DFT results

PET-MAD-S 1.6 (machine-learned potential) predicts that substitutional Cl on the Te site (Cl(Te)) (next to 6 Te) in Pb1 Te3 [P4/nmm] (1 in 24) has a substitution energy E_sub of -0.84 eV.